m-HfO2(001), clean surface, etch step HBr(g) → Br (on 2 Hf) + H (on 1 O) (HBr splitting its H-Br bond, starting over Hf and O), 1.06 nm² slab cell; rev-vdW-DF2//r2SCAN+rVV10 (remark: not checked against measurements; other bonds change too; the surface is metastable, as it has a lower form); reaction energy ΔE for the same dissociation step (most stable product found relative to the isolated reactants, possibly bonded differently than in the equation): -2.67 eV
hydroxylated anatase TiO2(001), with 4.7 terminal OH per nm², etch step HF(g) → F (on 1 Ti) + H (on 1 O) (HF splitting its H-F bond, starting over Ti and O), 1.28 nm² cell; HSE06-D3(BJ)//r2SCAN+rVV10 (remark: not checked against measurements; other bonds change too); reaction energy ΔE for the same dissociation step (most stable product found relative to the isolated reactants, possibly bonded differently than in the equation): -0.59 eV